zinc blende Al0.67Sc0.33N with Gd on 4.17% of the cation sites, stress-free, one quasi-random Al30Sc16Gd2N48 cell; HSE06 on r2SCAN+rVV10 geometries (remark: not checked against measurements; 4f levels left out); VBM position with the wurtzite VBM as zero, anion-aligned: 0.01 eV; conduction-band offset relative to the wurtzite phase, aligned at the anions: -0.64 eV
AlN in the flat-layer P6_3/mmc-type hexagonal structure (planarity imposed), cation sites 6.25% occupied by Ge and 2.08% vacant for charge neutrality, fully relaxed, single Al44Ge3N48 SQS; HSE06 on r2SCAN+rVV10 geometries (remark: not checked against measurements); VBM position with the wurtzite VBM as zero, anion-aligned: -0.13 eV; conduction-band offset relative to the wurtzite phase, aligned at the anions: 0.13 eV
nonpolar layered hexagonal Al0.67Sc0.33N in which the layers are held flat, zinc substitutes for 6.25% of the cations and 2.08% of the nitrogen sites are left empty to compensate, fully relaxed, single Al29Sc16Zn3N47 SQS; HSE06 on r2SCAN+rVV10 geometries (remark: not checked against measurements); VBM position with the wurtzite VBM as zero, anion-aligned: 0.92 eV; conduction-band offset relative to the wurtzite phase, aligned at the anions: -0.27 eV
rock salt-type AlN:Sc (16.7% of cations), fully relaxed, single Al40Sc8N48 SQS; HSE06 on r2SCAN+rVV10 geometries (remark: not checked against measurements); VBM position with the wurtzite VBM as zero, anion-aligned: 1.07 eV; conduction-band offset relative to the wurtzite phase, aligned at the anions: -0.64 eV
zinc blende Al0.75Sc0.25N with O on 6.25% of the anion sites and compensating vacancies on 2.08% of the cation sites, stress-free, one quasi-random Al35Sc12N45O3 cell; HSE06 on r2SCAN+rVV10 geometries (remark: not checked against measurements); VBM position with the wurtzite VBM as zero, anion-aligned: 0.57 eV; conduction-band offset relative to the wurtzite phase, aligned at the anions: -0.89 eV
silicon-doped zinc blende AlN, 6.25% of cation sites, with vacancy compensation on 2.08% of cation sites, fully relaxed, single Al44Si3N48 SQS; HSE06 on r2SCAN+rVV10 geometries (remark: not checked against measurements); VBM position with the wurtzite VBM as zero, anion-aligned: -0.12 eV; conduction-band offset relative to the wurtzite phase, aligned at the anions: -1.25 eV
rock salt-type AlN:Sc (8.33% of cations), fully relaxed, single Al44Sc4N48 SQS; HSE06 on r2SCAN+rVV10 geometries (remark: not checked against measurements); VBM position with the wurtzite VBM as zero, anion-aligned: 0.99 eV; conduction-band offset relative to the wurtzite phase, aligned at the anions: -0.46 eV
sphalerite-structure AlN:In (8.33 at.% of cations), fully relaxed, single Al44In4N48 SQS; HSE06 on r2SCAN+rVV10 geometries (remark: not checked against measurements); VBM position with the wurtzite VBM as zero, anion-aligned: 0.01 eV; conduction-band offset relative to the wurtzite phase, aligned at the anions: -0.48 eV
layered hexagonal (held flat) Al0.67Sc0.33N with compensating vacancies on 4.17% of the cation sites and compensating vacancies on 4.17% of the N sites, fully relaxed, single Al30Sc16N46 SQS; HSE06 on r2SCAN+rVV10 geometries (remark: not checked against measurements); VBM position with the wurtzite VBM as zero, anion-aligned: 0.54 eV; conduction-band offset relative to the wurtzite phase, aligned at the anions: -0.25 eV
layered hexagonal (held flat) AlN with Ca on 25% of the cation sites and Ti on 25% of the cation sites, stress-free, one quasi-random Al24Ca12Ti12N48 cell; HSE06 on r2SCAN+rVV10 geometries (remark: not checked against measurements); VBM position with the wurtzite VBM as zero, anion-aligned: 0.45 eV; conduction-band offset relative to the wurtzite phase, aligned at the anions: -0.46 eV
rs-AlN with 16.7 cation% Zn and 16.7 cation% Zr, fully relaxed, single Al32Zn8Zr8N48 SQS; HSE06 on r2SCAN+rVV10 geometries (remark: not checked against measurements); VBM position with the wurtzite VBM as zero, anion-aligned: 0.16 eV; conduction-band offset relative to the wurtzite phase, aligned at the anions: -0.36 eV
rock salt-type AlN:B (8.33% of cations), fully relaxed, single Al44B4N48 SQS; HSE06 on r2SCAN+rVV10 geometries (remark: not checked against measurements); VBM position with the wurtzite VBM as zero, anion-aligned: 0.83 eV; conduction-band offset relative to the wurtzite phase, aligned at the anions: -0.16 eV
sphalerite-structure Al0.75Sc0.25N:B (2.08 at.% of cations), fully relaxed, single Al35Sc12BN48 SQS; HSE06 on r2SCAN+rVV10 geometries (remark: not checked against measurements); VBM position with the wurtzite VBM as zero, anion-aligned: -0.02 eV; conduction-band offset relative to the wurtzite phase, aligned at the anions: -0.74 eV
rock salt GaN, at zero stress; HSE06 on r2SCAN+rVV10 geometries (remark: not checked against measurements); VBM position with the wurtzite VBM as zero, anion-aligned: 0.11 eV; conduction-band offset relative to the wurtzite phase, aligned at the anions: -1.08 eV
h-GaN (layers fixed flat) with 33.3% Sc on the cation sublattice in fully substituted c-axis columns, fully relaxed Ga32Sc16N48 supercell; HSE06 on r2SCAN+rVV10 geometries (remark: not checked against measurements); VBM position with the wurtzite VBM as zero, anion-aligned: 0.91 eV; conduction-band offset relative to the wurtzite phase, aligned at the anions: -0.22 eV
rock salt-type AlN:Sc (25% of cations), fully relaxed, single Al36Sc12N48 SQS; HSE06 on r2SCAN+rVV10 geometries (remark: not checked against measurements); VBM position with the wurtzite VBM as zero, anion-aligned: 1.05 eV; conduction-band offset relative to the wurtzite phase, aligned at the anions: -0.27 eV